- amorphous In-Ga-Zn oxide (In:Ga:Zn = 1:3:6), In atom (bonded to 5 O; 3.33 Å from the defect) (the lower in coupling of 2 such) at an O vacancy holding one H (charge -1; as H on metal; the missing O was bonded to 2 In, 1 Ga and 1 Zn; nearest metals In at 2.0 Å, Zn at 2.0 Å, Ga at 2.5 Å, In at 2.6 Å and Zn at 3.1 Å): LAK on r²SCAN geometries (remark: such values missed their lab check, which had only other elements; a learned potential made the glass; the structure isn't a minimum in HSE06; metals trap two of the electrons, and in HSE06 such forms are almost never as stable as charge +1; includes a lasting rearrangement of the glass; the sign means little, as η is near 1) C_Q(¹¹⁵In) -205 MHz
- (110)-oriented silicon in which every top surface atom carries one H atom, etch step (*Si)(*SiH)2Si(OH) + H2O(g) + H2O(g) → (*Si)(*SiH)Si(OH)2 + *SiH2 + H2O(g) (H2O breaking the Si-Si chain bond, with a second H2O as the proton's relay), 1.25 nm² slab model: r²SCAN+rVV10 newly formed Si–O bond distance in the product state 1.67 angstrom, newly formed Si–H bond distance in the product state 1.50 angstrom
- substitutional W on the B site (W_B) in freestanding monolayer h-BN: r²SCAN+rVV10 lowest-energy charge state for a mid-gap Fermi level 0.00 e
- bare Mo(110) versus amorphous Si3N4 with 4.3 NH2 and 4.3 NH per nm², initial uptake of MoCl5 after the inhibitor butanal (100 Pa; a layer with a one-molecule gap in each cell wherever it stays), precursor at 10 Pa: transition-state theory on optB88-vdW//r²SCAN+rVV10 (no better than guessing on published processes) (remark: r2SCAN+rVV10 missed its lab check on sticking probabilities; first steps on ideal surfaces, not a film's selectivity; one patch of a glass that a learned potential made; the limits are for a further step that takes 1 s or no time; the slab has a lower form; this approach missed its lab check on selectivity; uptake on Mo(110) is rough; uptake on Si3N4 may be too high) lower bound on log10(r_uptake on Mo(110) / r_uptake on Si3N4) at 250 °C -2.9, lower bound on log10(r_uptake on Mo(110) / r_uptake on Si3N4) at 400 °C -4.0, lower bound on log10(r_uptake on Mo(110) / r_uptake on Si3N4) at 550 °C -4.9, log10(uptake rate on Mo(110) / uptake rate on Si3N4) at 250 °C, upper limit 0.0, log10(uptake rate on Mo(110) / uptake rate on Si3N4) at 400 °C, upper limit 0.0, log10(uptake rate on Mo(110) / uptake rate on Si3N4) at 550 °C, upper limit 0.4
- (110) face of molybdenum with a half monolayer of atomic oxygen adsorbed in threefold hollow positions (2×1 periodicity), reaction aniline → C6H6N* + H* (by C-H scission, on the surface's metal atoms), lateral cell area 1.12 nm², under 10 Pa of gas: transition-state theory on r²SCAN+rVV10 (remark: this method missed its lab check on sticking probabilities; assumes that the H is carried off; with estimated vibrations) log10 of the net rate per site in s⁻¹ at 150 °C, ignoring competing reactions -0.3, log10 of the net rate per site in s⁻¹ at 250 °C, ignoring competing reactions 0.7, log10 of the net rate per site in s⁻¹ at 350 °C, ignoring competing reactions 0.4, log10 of the net rate per site in s⁻¹ at 450 °C, ignoring competing reactions 0.2
- reduced-density amorphous InGaZnO4 (ρ = 4.75 g cm⁻³), In atom (bonded to 6 O; 3.96 Å from the defect) at interstitial H (charge -1; as a hydroxyl; nearest metals Zn at 2.4 Å, In at 2.5 Å, Zn at 2.5 Å, Zn at 2.9 Å and Ga at 3.1 Å): LAK on r²SCAN geometries (remark: such values missed their lab check, which had only other elements; a learned potential made the glass; metals trap two of the electrons, and in HSE06 such forms are almost never as stable as charge +1; the sign means little, as η is near 1) C_Q(¹¹⁵In) -196 MHz
- Ru(0001) surface with a monolayer of hydrogen adsorbed at fcc hollow sites, C atom (in C5H9N2, which has no bond to the surface; bonded to H and 2 N) of reacted 1,3-dimethylimidazol-2-ylidene (turned into C5H9N2 (with H from the slab, with no bond to the surface)), surface concentration Γ = 0.99 nm⁻²: RPBE ΔSCF on r²SCAN+rVV10 geometries (remark: its lab check passed, but had no case like this; other products may be lower; a charge-transfer final state, so the main line may lie higher) C 1s binding energy (referenced to the Fermi level, calibrated to one measured line) 286.81 eV
- amorphous oxide of In and Zn in the atomic ratio 1:1, O atom (bonded to 1 In and 3 Zn at 1.98 to 2.09 Å), sample 4, generated by quenching, no defect introduced: HSE06 on r²SCAN geometries (remark: such values missed their lab check; a learned potential made the glass; the sign means little, as η is near 1) ¹⁷O quadrupolar coupling constant C_Q -3.38 MHz